Li2TaNbO6 (space group Amm2, #38) (biaxial ε∥ = +1%, (001) plane) was studied in revPBE0+SOC, where its computed direct gap Eg,dir equals 5.917 eV.